Simulation summary

| Crystal | Symmetry | measured | Method | Phonon-limited resistivity at 300 K [μΩ cm] |
|---|---|---|---|---|
| tetragonal Li2PdH2 | #139 | - | r2SCAN | 10.8 |
| Nb2CP MAX phase | - | - | r2SCAN | 18.2 |
| ZrAsTe | P4/nmm | - | r2SCAN | 21.3 |
| rocksalt ThN | - | resistivity 19 μΩ cm (ceramic, 300 K, hot pressed and sintered, corrected for 8-13% porosity, dc resistivity) | r2SCAN | 21.2 |
| cubic ThPo | #221 | - | PBEsol | 8.7 |
| orthorhombic ScSiH | #63 | - | r2SCAN | 19.3 |
| cubic Nb3Ru | #225 | - | r2SCAN | 9.8 |
| Ca2CdIn | Fm-3m | - | r2SCAN | 19.5 |
| trigonal YAl2Ge2 | #164 | - | PBEsol | 16.6 |
| tetragonal Pt5CdP | #123 | - | PBEsol | 15.0 |
| rhombohedral Zr3As2S | #166 | - | r2SCAN | 43.8 |
| Li2YCu2As2 | R-3m | - | r2SCAN | 57.4 |